DFT results

optB88-vdW//rev-vdW-DF2 predicts that hydrogenation of the surface acac ligand to Hacac* by N2H4*, leaving NH2NH*, on Mo(110) (Hacac: acetylacetone (enol), acac: acetylacetonate) (remark: the same calculation in rev-vdW-DF2 missed its lab check; a lower minimum lies just before the saddle) has an activation energy E_a (reference: reactants adsorbed separately) of 0.78 eV.
rev-vdW-DF2 gives the elementary step N2H4* + F* → NH2NH* + HF* on Ru(0001) (remark: this method missed its lab check; a lower minimum lies just before the saddle) an activation energy E_a (reference: reactants adsorbed separately) of 0.41 eV.
RPBE//rev-vdW-DF2 gives the reaction Ir(MeCp)(cod)* + O* → Ir(cod)* + cyclo[C(CH3)(O)CHCHCHCH]* on Ir(211) precovered with 7.7 O per nm² (1.82 nm² cell, cod: 1,5-cyclooctadiene) (remark: an adsorbed state may be short-lived; the path may rise further; the barrier may be too low, as DFT didn't follow the whole path; only an estimate, as no saddle converged) an activation energy E_a (reference: reactants adsorbed separately) of 4.06 eV.
RPBE//rev-vdW-DF2 predicts that the elementary step CH2NC(CH3)NC* + O* → CHNC(CH3)NC* + OH* on Rh(111) has an activation energy E_a (reference: reactants adsorbed separately) of 1.10 eV.